First-principles data

r2SCAN-D4//ωB97X-D3(BJ) predicts that the dissociative (e,2e) ionization of gas-phase Ru(PF3)4 to PF3⁺ and neutral Ru(PF3)3 (remark: not checked against measurements; a ground state's spin is unsure) has a thermochemical threshold energy at 0 K of 12.95 eV.